[r2SCAN+rVV10] GaS (gallium monosulfide) in R-3m, no. 166: energy above hull = 6 meV/atom, cohesive energy = 3.82 eV/atom, density = 3.91 g/cm³ [experiment: GaS (P63/mmc): density = 3.86 g/cm³ (298 K)]
[r2SCAN] LiBC (lithium borocarbide) in P63/mmc, no. 194: energy above hull = 0.0 meV/atom, cohesive energy = 5.58 eV/atom, density = 2.17 g/cm³